First-principles data

compound & system & theory & remark & position of the vertical 0 → -1 level above the top of the valence band of GaN [eV] & Franck-Condon shift in the final state of the 0 → -1 charge transition [eV] & position of the vertical -1 → 0 level above the top of the valence band of GaN [eV] & Franck-Condon shift in the final state of the -1 → 0 charge transition [eV] & offset ΔQ of the potential energy minima in the configuration coordinate diagram, 0/-1 [amu^½ Å] \\
\hline
Ga vacancy near the pseudomorphic Al0.25Ga0.75N/GaN(0001) interface & 6.2 Å inside GaN from its Ga-polar (0001) interface with Al0.25Ga0.75N (interface 1), bonded to 4 N & HSE & one site in one model; this method missed its lab check & 1.84 & 0.45 & 0.92 & 0.47 & 1.7 \\